amorphous In-Ga-Zn oxide (In:Ga:Zn = 4:2:3), O atom (bonded to 1 In and 2 Zn at 1.89 to 2.13 Å), defect-free, quenched sample 3 by r2SCAN with semicore states (remark: such values missed their lab check; a learned potential made the glass) -> oxygen-17 quadrupolar coupling C_Q 5.47 MHz